Calculated properties

PET-OMAD-S (machine-learned potential) gives orthorhombic SnPbGe$_2$ (space group Pmc2$_1$, #26) (biaxial ε$_∥$ = +1.6%, (001) plane) a V/N of 30.8 Å3/atom.